First-principles data

DFT-PBEsol predicts that MnBO3 (R-3c, #167) has an electronic DOS in a window of about ±0.2 eV centered on the Fermi energy of 0.257 states/eV per atom, an electron spin polarization in an energy window around EF of 99.99 % and a maximum local spin moment of 3.730 μ_B.